With vdW-DF-cx, we obtain for cubic Laves phase HfZn2 (remark: doubtful) a density of states within about 0.4 eV of the Fermi level of 0.886 states/eV per atom. Calculations on a two-dimensional crystal of TlGaSeTe (P-3m1, trigonal) (1 ML) with PBE+D3(BJ) yield a mean distance to the nearest neighbour of 2.661 Å, a height between the outermost atoms of 5.320 Å and a lattice constant a of 4.069 Å. Calculations on Bi3SbS2TeSe3 (Cm, monoclinic) with optB88-vdW yield a formation energy of -0.39 eV per atom. With r²SCAN+D3(BJ)-ATM, we obtain for ThGaSi (I-4m2, tetragonal) a volume of 21.2 Å³ per atom. Calculations on ordered MgS0.5Se0.5 (P3m1, trigonal) with HSEsol yield a calculated band gap of 3.53 eV. With PBE0@PBE, we obtain for the (11-20) surface of ordered Cd0.5Zn0.5S (P3m1, trigonal) (3.9 Å thick film) an ionization energy of 7.40 eV. Calculations on ordered Mg0.75Cd0.25 (P63/mmc, hexagonal) with r2SCAN meta-GGA yield a calculated band gap of 0.00 eV. With GGA-PBEsol, we obtain for ordered Hf0.5Zr0.5Sn0.5Ge0.5O4 (Pmmm, orthorhombic) a density of 6.922 g/cm³, a mean distance to the nearest neighbour of 2.010 Å, a lattice constant a of 3.137 Å, a lattice constant b of 6.685 Å, a lattice constant c of 6.740 Å and a mean distance from Sn to its 6 nearest neighbours of 2.072 Å.